Calculated properties

Within DFT-r2SCAN, B at a vacancy trap on the O sublattice of tetragonal IrO$_2$ in P4$_2$/mnm (B coordinated to 3 O, host Ir in off-lattice positions) is found to have a shortest B-O interatomic distance of 1.41 Å, a B–vacancy distance (vacancy on the nearest ideal Ir site) of 0.92 Å and a B displacement from the center of the nearest O vacancy of 2.7 Å.

Within PBEsol (partly with r²SCAN force constants) + T-matrix and Boltzmann transport, a gadolinium substitutional on zinc in rhombohedral ZnInGaO$_4$ in R3m (ordered structure, charge state +1, phonon-carrier scattering neglected, defect concentration 1×10²⁰ cm⁻³, directionally averaged) (remark: the same calculation in r2SCAN missed its lab check on dopants that give free carriers; the defect's scattering is probably a little low; the real, disordered material conducts heat much less well; probably a little high, from the phonon mesh) is found to have a suppression of the phonon thermal conductivity at 300 K of 32 % and an increase in thermal resistivity at 300 K of 20 m K/kW.